DFT results

## pristine Ni(111), surface Ni atom (bonded to 9 Ni, and to S of the adsorbate; 0.1 Å above the adsorbate-free surface's top heavy atom; one of 2 alike) beside reacted EtSH (split into C2H5S (on Ni) and H (on Ni)), 1.20 nm⁻² coverage
r2SCAN+rVV10 results
remark: other products may be lower
minimum bond distance r_min(Ni–Ni): 2.40 angstrom
maximum Ni–Ni bond length: 2.61 angstrom
Ni(surface)-S(adsorbate) bond distance: 2.16 angstrom